Simulation summary

Calculations on CrGaF6 (R-3) with PBEsol yield a frequency of the lowest Γ-point optical mode (negative values denote imaginary frequencies) of 139.5 cm⁻¹.
With SevenNet-l3i5 (machine-learned potential), we obtain for Ni3AgSn2Sb (Cm) a frequency of the lowest Γ-point optical mode (negative values denote imaginary frequencies) of 61.56 cm⁻¹.